At the r²SCAN+U level, the (111) facet of CrFeY2O6 [P21/c] (O-terminated, with 3 O beneath) shows a vertical relaxation of surface oxygen (negative towards the centre of the slab) of -0.16 Å.

According to r²SCAN+rVV10, the (0001) facet of GeSb2Se4 [R-3m] (Se-terminated, with Sb beneath) has a vertical relaxation of surface selenium (negative towards the centre of the slab) of -0.01 Å.

According to r²SCAN with HSE06 band edges, Va(Sr) in MoSrN3 [P1] (1a site at x = 0.06, y = 0.54, z = 0.47, in equilibrium with the competing phases the host would decompose into) (remark: further charges may be stable) has an E_form at the VBM (q = -1) of 3.50 eV and an E_form at the VBM (q = -2) of 4.54 eV.

At the r²SCAN level, the (101) facet of scheelite-type BiLiF4 (F-terminated, with Li beneath) shows a surface energy γ of 0.4 J m⁻².

At the r²SCAN+U level, a random alloy of Mo0.5Mn0.5O2 [P42/mnm] shows a mean nearest-neighbor Mo–O bond distance of 1.98 Å and a mean nearest-neighbor Mn–O bond distance of 2.02 Å.

According to r²SCAN+U, the (01-12) facet of VTa2Ba3O9 [P-3m1] (terminated by half a plane of O, with BaTaO beneath) has an isotropic surface stress f (tensile positive) of 0.5 N/m.

At the r²SCAN level, the (201) facet of InPt2Pu2 [P4/mbm] (Pt-terminated, with Pu beneath) shows an atom-projected moment m of the Pu atoms closest to the surface of 4.93 μ_B.

According to r²SCAN, Ge(i) migration in zircon-type HfSiO4 (net charge 0) (remark: The lowest form's or the saddle's largest moves, in the smaller cell and then in HSE06, add up to over 0.8 Å, so HSE06's value is less sure) has a migration energy (Em) parallel to [0 0 1] of 0.44 eV and an upper bound for the barrier height of long-range 3-D migration of 1.35 eV.